Calculated properties

A full inhibitor layer of aniline (bound by aniline + OH* → C6H6N* + H2O) on hydroxylated (-111) surface of monoclinic HfO₂ with terminal and bridging OH coverages of 2.3 and 2.3 nm⁻², respectively (1.31 nm² cell, 4.6 molecules per nm²) was studied in r2SCAN+rVV10 (remark: the full layer is unfavourable at 200 °C and 100 Pa), where its highest occupied Kohn-Sham eigenvalue of the slab, measured from the vacuum level equals -4.83 eV and its conduction band minimum of the slab relative to vacuum equals -1.79 eV.